DFT results

a-Ga₂O₃, Ga atom (bonded to 4 O; 2.95 Å from the defect) at interstitial H (charge -1; as a hydroxyl; nearest metals Ga at 2.6 Å, Ga at 2.6 Å, Ga at 2.8 Å, Ga at 2.9 Å and Ga at 3.1 Å) by LAK on r²SCAN geometries (remark: such values missed their lab check; a learned potential made the glass; metals trap two of the electrons, and in HSE06 such forms are almost never as stable as charge +1; includes a lasting rearrangement of the glass; the sign means little, as η is near 1) → C_Q (e²qQ/h) of ⁷¹Ga -23.3 MHz
a-InGaZnO₄, Ga atom (bonded to 4 O; 3.45 Å from the defect) at an O vacancy holding one H (charge -1; as H on metal; the missing O was bonded to 3 In; nearest metals In at 1.9 Å, In at 2.0 Å, In at 2.2 Å, Zn at 3.0 Å and In at 3.1 Å) by HSE06 on r²SCAN geometries (remark: such values missed their lab check; a learned potential made the glass; it may ionize in a larger cell; metals trap two of the electrons, and in HSE06 such forms are almost never as stable as charge +1) → C_Q (e²qQ/h) of ⁷¹Ga -24.0 MHz